DFT results

With r2SCAN, we obtain for AuZnIn4 [P4/mmm, #123] a colour CIELAB (L*) of 93, a colour CIELAB (a*) of -2, a colour CIELAB (b*) of 3 and a colour CIELAB (C*) of 4.

With r2SCAN, we obtain for BaNb4O6 [P4/mmm, #123] an absorption of a small sphere in water (400 to 700 nm) of 17 μm²/μm³ and an absorption of a small sphere in water (700 to 1350 nm) of 5.8 μm²/μm³.

Calculations on Ta3Ru2 [P4/mmm, #123] with r2SCAN yield a permittivity at 633 nm (ε1) of 2.4 and a permittivity at 633 nm (ε2) of 20.

With r2SCAN+rVV10, we obtain for K3La2BiTe6 [C2/m, #12] a mean Bader basin volume (K) of 22.7 Å³, a mean Bader basin volume (La) of 23.8 Å³, a mean Bader basin volume (Bi) of 26.8 Å³ and a mean Bader basin volume (Te) of 51.8 Å³.